{"formula": "PtAg2Cu", "sg": "Cmmm", "xc": "DFT (r2SCAN)", "formation energy from the elements [eV/atom]": 0.0}